Compound & Case & Functional & Remark & Magnitude of the difference between its faces' vacuum levels [eV] \\
\hline
a free-standing (100) film of 3 cation layers cut from tetragonal (P42/nmc) Hf0.5Zr0.5O2 & indexed on a 3.6 × 3.6 × 5.2 Å cell, Hf and Zr in alternate planes, bare & r2SCAN on r2SCAN+rVV10 geometries & not checked against measurements; the film left that phase as it relaxed, and what it became depends on the search & 0.43 \\